Computed values

La2Mg3Rh2 (space group C2/m, #12)
functional: r2SCAN meta-GGA
volume: 23 Å³/atom